Calculated properties

Q: What does HSE06 ΔSCF on r2SCAN geometries give for a Ga atom (with a share of the trapped electrons; neighbours O at 1.88, 1.90, 2.05 and 2.16 Å; nearest metal Zn at 2.91 Å; 1.86 Å from the defect) at an O vacancy (charge 0; the missing O was bonded to 1 In, 1 Ga and 1 Zn; nearest metals Zn at 1.6 Å, Ga at 1.9 Å, In at 1.9 Å, Ga at 2.6 Å and Ga at 3.0 Å) in amorphous InGaZnO₄ (remark: not checked against measurements; a learned potential made the glass)?
A: The Ga 2p core-level binding energy shift relative to the Ga average in the defect-free film is -0.56 eV.